Simulation summary

According to rev-vdW-DF2, the band of the bend of CH bonded to two C and Ru (mixed with the C-C stretch of CH bonded to two C and Ru; the highest in wavenumber of 5 such; 2 modes per cell) at the reacting site before the step O-Ru(C5H5)* + H2O + H2O → O-Ru(OH)* + CpH + H2O (earlier: RuCp2 binds at O-H and loses Cp as CpH) on Q³ α-cristobalite SiO<sub>2</sub>(101) surface (4.9 SiOH nm⁻²) (1.6 nm² cell) (remark: such values missed their lab check in r2SCAN+rVV10) has a harmonic freq. (intensity-weighted avg.) of 1377 cm⁻¹.